Calculated properties

| Crystal | System | Method | Remark | O-vacancy filling reaction energy vs. ½N₂ (q_empty = +2, q_filled = -1, EF at CBM, favorable below zero) [eV] |
|---|---|---|---|---|
| substitutional N on the O site in amorphous In-Ga-O (In:Ga = 1:5) | mean over 4 sites with 1 In + 2 Ga around the replaced O | HSE06 hybrid DFT | a learned potential made the glass; not checked against measurements, and a related check on crystals missed; the sites that gave a value needn't be typical | -2.13 |